crystal	symmetry	case	method	result
BaCo2Ga2	I4/mmm	-	v2-sregTM	DOS near E_F (about ±0.4 eV) 0.713 states/eV per atom
A15 V3Ga	Pm-3n	-	r2SCAN-L	DOS near E_F (about ±0.4 eV) 1.450 states/eV per atom
ordered Co2FeAl0.5Ga0.5	P4/mmm	SL with (m, n) = (1, 1)	HISS	DOS near E_F (about ±0.4 eV) 0.392 states/eV per atom; spin polarization near the Fermi level -41.03 %; max. atomic spin moment m_s 3.247 μ_B
InMg2Nb2Ti	Cm	SL with (m, n) = (2, 2)	r2SCAN meta-GGA	DOS near E_F (about ±0.4 eV) 0.749 states/eV per atom